First-principles data

Task: estimate the harmonic transition-state theory on optB88-vdW//rev-vdW-DF2 result for the reaction RhCl(CO)2* + Al* → Rh(CO)2* + AlCl* on Rh(111) precovered with 11.9 Al per nm² (1.01 nm² cell) (remark: the same calculation in rev-vdW-DF2 missed its lab check on clean surfaces' barriers; a bond is so stretched that an adsorbate may be little more than its pieces; an adsorbed state may be short-lived; it may split as it lands; the surface itself rearranges; the layer rearranges into a higher form than its reference, and a lower one may exist; the search may have missed a lower arrangement of the layer; the barrier may be too low, as DFT didn't follow the whole path; no saddle, as the path falls straight to the products; may be too fast, as any rise to the separated fragments isn't counted).
Answer: log10 of the forward rate constant in s⁻¹ (200 °C, per site at unit coverages) 10.6, log10 of the forward rate constant in s⁻¹ (300 °C, per site at unit coverages) 10.9 and log10 of the forward rate constant in s⁻¹ (400 °C, per site at unit coverages) 11.1

Q: What does r2SCAN+rVV10 give for the band of the symmetric Si-C stretch of CH3 bonded to Si (mixed with the symmetric Si-O stretch of O bonded to two Si; the lower in wavenumber of 2 such; one mode per cell) at the reacting site after the step O-H* + SiMe3(NMe2) → O-SiMe3* + HNMe2 on Si0.5Ge0.5(100) with every dimer's Si capped by OH and its Ge by H, the OH groups on alternate sides of the row (cell covering 1.2 square nanometres) (remark: not checked against measurements; one random arrangement of the alloy; the product may have lower forms)?
A: The infrared intensity (per cell, field normal to the surface) is 0.4 km/mol.